Simulation summary

Crystal  Space group  System  Theory  Remark  Result  expt.
VTa2C3  P-3m1  -  r²SCAN  -  density of states within about 0.4 eV of the Fermi level 0.384 states/eV per atom  -
TaZrHfN3  P21/m  -  revPBE  -  density of states within about 0.4 eV of the Fermi level 0.347 states/eV per atom  -
Hf4CN2  Cmme  -  GGA-PBEsol  -  density of states within about 0.4 eV of the Fermi level 0.467 states/eV per atom; energy relative to the I-4m2 order 0.928 meV/atom  -
AlB5As6  Amm2  -  PBE+D3(BJ)  -  density of states within about 0.4 eV of the Fermi level 0.069 states/eV per atom  -
VMo3S7Se  Cm  shear strain of +1.12% between the [001] and [010] directions  DFT-LDA  doubtful  density of states within about 0.4 eV of the Fermi level 0.255 states/eV per atom  -
Zr4RuPt3Si4  Pm  -  revPBE  -  density of states within about 0.4 eV of the Fermi level 0.515 states/eV per atom  -
RuTiZrSr3O9  P3m1  -  GGA-PBEsol  doubtful: the average over energy may be far from the value at the Fermi level itself, and can even change the other way  density of states within about 0.4 eV of the Fermi level 0.209 states/eV per atom; spin polarisation near the Fermi level -54.70 %  -
Ni9PtFeMn  P4mm  +1% biaxial strain parallel to (110)  GGA-PBE  -  density of states within about 0.4 eV of the Fermi level 1.142 states/eV per atom; spin polarisation near the Fermi level -42.79 %; largest spin moment on one atom 3.401 μB; energy relative to the unstrained cell 2.663 meV/atom; mean in-plane stress, positive in tension 3.668 GPa  -
CoMnHf2  P4/mmm  P4/mmm atomic arrangement with 33% mixed pairs  GGA-PBEsol  -  density of states within about 0.4 eV of the Fermi level 0.685 states/eV per atom  -
MoW3Te8  Pm  +3% biaxial strain parallel to (001)  MS2  -  density of states within about 0.4 eV of the Fermi level 0.334 states/eV per atom  -
Mo3WN4  P3m1  P3m1 atomic arrangement with 6% mixed pairs  DFT-LDA  -  density of states within about 0.4 eV of the Fermi level 0.385 states/eV per atom; energy relative to the P-6m2 order -17.39 meV/atom  -
Ge2SSeTe2  C2/m  -  GGA-PBEsol  -  density of states within about 0.4 eV of the Fermi level 0.359 states/eV per atom  -
Sn5SbAs6  Cm  -0.5% biaxial strain parallel to (100)  GGA-PBE  -  density of states within about 0.4 eV of the Fermi level 0.396 states/eV per atom; energy relative to the unstrained cell 0.266 meV/atom; mean in-plane stress, positive in tension -0.309 GPa  -
Mo5W3N8  P-6m2  at a pressure of 20 GPa  r²SCAN  -  density of states within about 0.4 eV of the Fermi level 0.337 states/eV per atom  -
Fe  I4/mmm  -1.5% biaxial strain parallel to (001)  GGA-PBEsol  -  density of states within about 0.4 eV of the Fermi level 1.244 states/eV per atom; largest spin moment on one atom 1.283 μB; energy relative to the unstrained cell 8.282 meV/atom; mean in-plane stress, positive in tension -8.801 GPa  unstrained Fe (fcc, Fm-3m): ordered moment 0.7 μB (for Fe, metastable fcc phase)
Cu3InO2  Pmma  -  WC  -  density of states within about 0.4 eV of the Fermi level 0.169 states/eV per atom  -